Simulation summary

- Fe13Ge3 in Pm-3m: PBEsol formation energy from the elements -0.12 eV atom⁻¹